rev-vdW-DF2 gives the band of the Si-O stretch of OH bonded to Si (2 modes per cell) at the reacting site before the step O-H* + HfCl4 → O-HfCl3* + HCl on alpha-quartz SiO2(0001) carrying 9.7 geminal silanols per square nanometre (in-plane cell area of 1.4 nm²) (remark: not checked against measurements) an IR intensity per cell with the field normal to the surface of 94 km/mol.